Ga-Zn-O in the amorphous phase (Ga:Zn at. ratio 5:1), O vacancy holding one H (charge 0; as H on metal; the missing O was bonded to 3 Ga; nearest metals Ga at 1.7 Å, Ga at 2.2 Å, Ga at 2.4 Å, Ga at 3.1 Å and Zn at 3.5 Å) by r²SCAN (remark: not checked against measurements; a learned potential made the glass; this form is never the stable one in HSE06) → standard deviation of the whole ESR pattern from In, Ga and H hyperfine splittings 152.2 mT, standard deviation of the whole ESR pattern from In, Ga and H hyperfine splittings (without the nucleus that adds most) 8.7 mT, participation ratio of the spin (as a share of a cell of about 170 atoms) 0.023
amorphous In-Ga-Zn-O (In:Ga:Zn = 1:1:2), O vacancy (charge +1; the missing O was bonded to 1 Ga and 2 Zn; nearest metals Ga at 1.8 Å, Zn at 2.0 Å, Zn at 2.4 Å, Zn at 3.5 Å and Zn at 3.7 Å) by HSE06 on r2SCAN geometries (remark: not checked against measurements; a learned potential made the glass; this form is never the stable one in HSE06) → standard deviation of the whole ESR pattern from In, Ga and H hyperfine splittings 59.7 mT, standard deviation of the whole ESR pattern from In, Ga and H hyperfine splittings (without the nucleus that adds most) 8.6 mT, participation ratio of the spin (as a share of a cell of about 160 atoms) 0.041